Simulation summary

- HfSrP2O8 [P-3]: HSE06 computed minimum direct band gap 6.158 eV, median optical transition energy E_med 12.77 eV
- intermetallic TiVAl [I4mm]: MACE-MPA-0 (machine-learned potential) lowest zone-center optical phonon frequency (negative if imaginary) 190.7 1/cm